an overlayer of OH species on the ZrSi$_{2}$(021) slab terminated by Si atoms (bulk axes c < a < b) (cell cross-section 0.92 nm^2) was studied in optB88-vdW//rev-vdW-DF2 (remark: not checked against measurements; the surface itself rearranges; may be far too high, as forms that rebuild the surface were set aside), where its mean energy of formation per adsorbate from H$_{2}$O(g) and H$_{2}$(g) at 15.3 per nm² equals -1.21 eV and its mean energy of formation per adsorbate from H$_{2}$O(g) and H$_{2}$(g) at 19.7 per nm² equals -1.03 eV. Within r2SCAN+rVV10//rev-vdW-DF2, atomic N adsorbed on Si-terminated RhSi(011) (MnP structure type, axes b < a < c) (cell cross-section 1.58 nm^2) (remark: not checked against measurements; the surface itself rearranges; at best metastable in rev-vdW-DF2; lies above a mixture of thinner and denser layers in rev-vdW-DF2; the program warned about an electronic state) is found to have an average formation energy per adsorbate with respect to N$_{2}$ gas, 13.3 adsorbates/nm² of 0.64 eV.